Calculated properties

reaction Mo(Cp)* + O* → Mo(cyclo[CCHCHCHCH])* + OH* on Mo(321) | RPBE//rev-vdW-DF2 | activation energy relative to the separately adsorbed reactants: 1.26 eV
CH$_{3}$C(O)NCH* + O* → CH$_{3}$C(O)NC* + OH* step on the (10-15) surface of Ru | rev-vdW-DF2 (remark: this method missed its lab check) | activation energy relative to the separately adsorbed reactants: 1.40 eV